Computed values

In3Ga2P3As2 (Imm2) (biaxially strained by +0.5% in the (001) plane) was studied in PBEsol, where its longest distance from In to its first shell of neighbours equals 2.605 Å and its strain normal to the (001) plane equals -0.517 %.